RPBE//r²SCAN+rVV10 run on β-Si3N4 (0001) surface with NH2 and NH densities of 6.0 and 6.0 nm⁻², respectively, reaction N-H* + ZrCp(NMe2)3 → N-Zr(C5H5)(NMe2)2* + HNMe2 (first ligand exchange), 1.50 nm² cell (remark: r2SCAN+rVV10 missed its lab check on barriers; includes a rearrangement after desorption) finished: overall barrier (largest rise from any state to a later one, desorption included) = 2.45 eV
DD-PBE0 run on self-trapped holes (a peroxide at charge +2) in amorphous In-Ga oxide (In:Ga = 3:1), on atoms within a few Å of an O site at the top of the valence band, originally bonded to In at 2.01 Å, In at 2.09 Å, In at 2.11 Å, Fermi level at the conduction band minimum, against the perfect film (remark: a learned potential made the glass; not checked against measurements, and a related check on crystals missed; one site in one model) finished: formation energy (charge +2) = 2.95 eV
LAK ΔSCF on r²SCAN geometries run on a-InGaZnO4 cooled at a rate of 3 × 10¹² K/s, Zn atom (neighbours O at 1.93, 2.01 and 2.11 Å; H at 1.78 Å; nearest metal Ga at 2.79 Å; 1.66 Å from the defect) at an O vacancy holding one H (charge -1; as H on metal; the missing O was bonded to 2 In, 1 Ga and 1 Zn; nearest metals Zn at 1.7 Å, Ga at 1.7 Å, In at 2.0 Å, In at 2.3 Å and Zn at 3.2 Å) (remark: not checked against measurements; a learned potential made the glass; it may ionize in a larger cell; metals trap two of the electrons, and in HSE06 such forms are almost never as stable as charge +1; without the cell's charged background, about 0.2 eV higher per unit of positive charge) finished: core-level Zn 2p binding-energy shift (relative to its element's mean in the defect-free film) = 0.02 eV
PBEsol ΔSCF on r²SCAN+rVV10 geometries run on Ge(100)-p(2×2) (clean, buckled dimers), Cl atom (bonded to Ge of the surface) of reacted ClF3 (split into Cl (on Ge) and 3 × F (on Ge)), coverage 0.78 per nm² (remark: other products may be lower) finished: core-level Cl 2p3/2 binding energy (from the vacuum level of the adsorbate-free surface, calibrated to one measured line) = 203.04 eV
ωB97M-V//ωB97X-D3(BJ) run on gaseous Ir(Me-amd)⁺, cation of: (N,N'-dimethylacetamidinato)iridium finished: ground-state spin multiplicity = 2
r2SCAN run on Mg-doped polar orthorhombic HfO2 (Pca2₁) with Mg on 3.12% of cation sites and charge-compensating vacancies on 1.56% of O sites, (111) film at 0% biaxial strain, one quasi-random Hf31MgO63 cell, uniform polarization reversal with the polar and spacer layers swapping roles (remark: the same calculation in r2SCAN+rVV10 missed its lab check; another path to the same state is lower; real films switch at far lower fields) finished: intrinsic coercive field from the path's steepest slope (forward) = 13.3 MV/cm, intrinsic coercive field from the path's steepest slope (backward) = 9.8 MV/cm
RPBE//r²SCAN+rVV10 run on W(110) with a terrace Cl density of 0.9 per nm², etch step *WCl + *Cl → WCl2(g) (the W is an adatom, and takes Cl from the terrace), 1.13 nm² cell (remark: not checked against measurements; a higher saddle may lie on the way; the open-shell product is less sure) finished: overall barrier (largest rise from any state to a later one, desorption included) = 5.62 eV
DLPNO-CCSD(T)/CBS//B3LYP-D4 plus ωB97M-V/SMD solvation run on aqueous B(OH)2-OB(OH)2 + HF reaction (B–O cleavage, B2O3 cluster model), 3 further explicit waters, etchant at 1 mol/L, associative path (remark: this method missed its lab check; the change with temperature is unreliable) finished: log10 of the Eyring rate per bond in s⁻¹ (80 °C, 1 mol/L of etchant) = 2.9
r²SCAN+rVV10 run on substrate-free HfO2 film 6 cation layers thick, cut parallel to the (101) plane of the tetragonal P42/nmc crystal, indexed on a 3.6 × 3.6 × 5.2 Å cell, bare, doped with 1 Mg for Hf and 1 O vacancy per 45 Å² cell, dopants in the outermost cation layer (remark: not checked against measurements; includes the doped film's leaving its phase) finished: solution energy (taking up rock-salt MgO and giving off monoclinic HfO2) = -0.879 eV per Mg, change on doping in the vacuum-level step (face near the dopants minus far face) = 2.03 eV
RPBE//rev-vdW-DF2 run on dissociation of adsorbed CHCHCCHCHC into adsorbed CCHCHCCHC and H on Co(0001) finished: activation barrier from the adsorbed reactant = 0.60 eV
r²SCAN+rVV10 run on lutetium-doped tetragonal ZrO2 (space group P42/nmc) with Lu on 6.25% of its cation sites and compensating vacancies on 1.56% of its O sites, clamped to the polar phase's (001) plane at 0% biaxial strain, in its own lowest orientation, one quasi-random Zr30Lu2O63 cell (remark: this method missed its lab check) finished: mean static permittivity (at fixed strain) = 45.1, static permittivity normal to the film (at fixed strain, with its fourfold axis in the film's plane) = 58.5, lowest principal static permittivity (at fixed strain) = 19.7, middle principal static permittivity (at fixed strain) = 53.8, highest principal static permittivity (at fixed strain) = 62.0
optB88-vdW//rev-vdW-DF2 run on BH adsorbed on the Ru (0001) facet (remark: the same calculation in rev-vdW-DF2 missed its lab check) finished: formation energy (against BH3(g) and H2(g)) = -1.60 eV
r²SCAN ΔSCF on r²SCAN+rVV10 geometries run on Si(100)-p(2×2) (clean, buckled dimers), Cl atom (in ClH2Si; bonded to Si) of reacted SiH2Cl2 (split into ClH2Si (on Si) and Cl (on Si)), coverage 0.85 per nm² (remark: its lab check passed, but had no case like this; other products may be lower) finished: core-level Cl 2p3/2 binding energy (from the vacuum level of the adsorbate-free surface, calibrated to one measured line) = 204.64 eV
r2SCAN run on oxygen vacancy near the a-HfO2/a-InGaZnO4 interface, 6.4 Å into the amorphous InGaZnO4 from interface 1, at a site bonded to 1 Ga + 2 In + 1 Zn, Fermi level at the VBM of amorphous InGaZnO4, against O2 molecules (remark: one site in one model; not checked against measurements) finished: formation energy (charge +1) = 3.19 eV, formation energy (charge 0) = 4.34 eV
scalar-relativistic r²SCAN run on single gas-phase pair of neutral Si and Ge atoms, lowest electronic state found, head-on collision, by centre-of-mass energy (remark: not checked against measurements) finished: distance of closest approach (at 1000 eV) = 0.4795 Å, distance of closest approach (at 3000 eV) = 0.3184 Å
RPBE on rescaled r²SCAN geometries run on Cu (Fm-3m), pair of nitrogen interstitials, 108-site supercell, 3.71 Å apart, sharing 1 host neighbour, each N beside 6 Cu (remark: not checked against measurements) finished: binding energy (positive if they attract) = 0.139 eV
PBE0-D3(BJ)//ωB97X-D3(BJ) run on gas-phase ion-pair process e⁻ + SiH3(OCH2CF3) → SiH3⁺ + OCH2CF3⁻ + e⁻ (remark: not checked against measurements) finished: thermochemical threshold energy at 0 K = 10.35 eV
LAK on r²SCAN geometries run on a-In–Ga–Zn–O with cation ratio In:Ga:Zn = 5:1:6, In atom (bonded to 5 O; 2.78 Å from the defect) at interstitial H (charge +1; as a hydroxyl; nearest metals Zn at 2.2 Å, Zn at 2.3 Å, Zn at 2.4 Å, In at 2.8 Å and In at 2.9 Å) (remark: such values missed their lab check, which had only other elements; a learned potential made the glass) finished: quadrupole coupling C_Q of ¹¹⁵In = 316 MHz
HSE06 run on ordered Hf0.5Zr0.5O2 (P-1), substitutional C on the O site (C_O), an ordered alloy, on the 2i site with 1 Hf + 2 Zr + 1 O neighbours at a mean 2.20 Å finished: distance from the C atom to its nearest neighbour, Zr (charge -1) = 2.10 Å, displacement of the C atom from the lattice site (charge -1) = 0.24 Å, distance from the C atom to its nearest neighbour, Zr (charge -2) = 2.02 Å, displacement of the C atom from the lattice site (charge -2) = 0.26 Å
RPBE run on Σ11 (113)[1-10] symmetric tilt grain boundary in rock-salt TiN (remark: not checked against measurements) finished: grain boundary energy = 2.146 J/m²
HSE06 on r²SCAN geometries run on a-In–Ga–Zn–O with cation ratio In:Ga:Zn = 1:3:6, O atom (bonded to 1 Ga and 3 Zn; 3.16 Å from the defect) at an O vacancy (charge +2; the missing O was bonded to 1 Ga and 3 Zn; nearest metals Zn at 1.9 Å, Zn at 2.4 Å, Ga at 2.8 Å, Zn at 3.0 Å and Zn at 3.1 Å) (remark: such values missed their lab check; a learned potential made the glass) finished: quadrupole coupling C_Q of ¹⁷O = 1.63 MHz
HSE06 (partly with r²SCAN force constants) + T-matrix and Boltzmann transport run on 3C-SiC, substitutional Se on the C site (Se_C), charge +2, no free-carrier scattering (remark: the same calculation in r2SCAN missed its lab check on dopants that give free carriers; the defect's scattering is probably a little low; may not be converged in the phonon mesh; rough, as it's largely extrapolated to long waves) finished: lattice thermal conductivity at 300 K (1e21 defects/cm³) = 83.1 W/(m K)
r2SCAN run on orthorhombic Pca2_1 Hf0.5Zr0.5O2 with Y and Ti on 12.5% and 6.25% of the cation sites and compensating V_O on 3.12% of the O sites, stress-free, one quasi-random Hf13Zr13Y4Ti2O62 cell, lowest unconstrained path found for polarization reversal in 32 formula units (remark: not checked against measurements) finished: switching barrier = 54.3 meV per formula unit
r²SCAN+rVV10 run on (-111) surface of monoclinic ZrO2, bare at first, then loaded with 10.5 HBr per nm², 1.33 nm² cell (remark: a rebuilt layer, which a real surface needn't reach) finished: shift of the vacuum level from the unmodified surface (against the potential deep in the slab) = 1.74 eV
r²SCAN+rVV10 run on cadmium-doped wurtzite ZnO (8.33% of cation sites), stress-free, one quasi-random Zn44Cd4O48 cell (remark: not checked against measurements) finished: lattice constant a = 3.257 Å, lattice constant c = 5.233 Å
harmonic transition-state theory on rev-vdW-DF2 run on the reaction Ti(CH3CH(CH3)O)2* + H* → Ti(CH3CH(CH3)O)* + CH3CH(CH3)OH* on Si-terminated C49-TiSi2(021) (axes a < c < b) (remark: this method missed its lab check on barriers; the surface itself rearranges; only an estimate, as no saddle converged) finished: log10 of the forward rate constant in s⁻¹ (200 °C, per site at unit coverages) = -3.9, log10 of the forward rate constant in s⁻¹ (300 °C, per site at unit coverages) = -0.7, log10 of the forward rate constant in s⁻¹ (400 °C, per site at unit coverages) = 1.6
r²SCAN+rVV10 run on AlMe3 adsorbed on GaN(10-10), with one OH on each top Ga and one H on each top N, coverage 1.01 per nm², intact (remark: not checked against measurements) finished: adsorption energy (against half a free Al2Me6 molecule) = -0.99 eV
LAK run on substitutional La on the Hf site in the TiN(001)/m-HfO2(010)/TiN(001) MIM stack, O-rich by 7.5 per nm², 3.0 Å from the electrode's outer plane at interface 1, in the monoclinic HfO2, at a site bonded to 7 O, 9.4×10¹³ per cm² (remark: one site in one model; includes another atom's leaving its site; includes a wider rearrangement of the stack; not checked against measurements) finished: formation energy at the electrode's Fermi level (against double hcp La and hcp Hf) = 2.03 eV
RPBE on r²SCAN geometries run on NbN (P-6m2), migration of the W interstitial (remark: not checked against measurements; a lower path may be missing) finished: migration barrier (along [001]) = 2.43 eV, migration barrier (in all three dimensions) = 2.80 eV, solution energy at the highest saddle (against bulk W) = 13.90 eV
HSE06 run on non-crystalline In-Ga oxide of metal composition In:Ga = 2:1, O vacancy (charge +1; the missing O was bonded to 4 In; nearest metals In at 2.1 Å, In at 2.1 Å, In at 2.4 Å, In at 2.4 Å and Ga at 3.8 Å) (remark: not checked against measurements; a learned potential made the glass; it may ionize in a larger cell) finished: energy relative to the mean of the two neighbouring charge states (positive if this form is never stable) = -0.09 eV
ωB97M-V/SMD//B3LYP-D4 run on joint attack of aqueous HF and H3O⁺ on cluster-modeled low-k organosilicate (Si(CH3)2F-OSiH3) with Si-O bond rupture, 3 further explicit waters, etchant at 1 mol/L, its parts already together, direct path with no adduct (remark: this method missed its lab check; a lower path may exist) finished: gas-phase electronic part of the Gibbs energy barrier at 25 °C = 10.3 kJ/mol, continuum solvation part of the Gibbs energy barrier at 25 °C = 11.2 kJ/mol, zero-point part of the Gibbs energy barrier at 25 °C = 11.7 kJ/mol, thermal enthalpy part of the Gibbs energy barrier at 25 °C = -1.2 kJ/mol, entropic (-TΔS) part of the Gibbs energy barrier at 25 °C = 55.5 kJ/mol
r2SCAN run on one hydrogen atom introduced into the amorphous Ti35Si22N43 structure, in one cell, at the highest saddle of the easiest endless path, with nearby atoms N 1.41, Ti 1.82, Ti 2.19 Å away, without zero-point energy (remark: not checked against measurements; for H in metallic glasses such barriers are mostly above the measured ones; a learned potential made the glass) finished: activation energy of permeation (per atom, from H2 gas) = 1.13 eV, activation energy of diffusion = 1.71 eV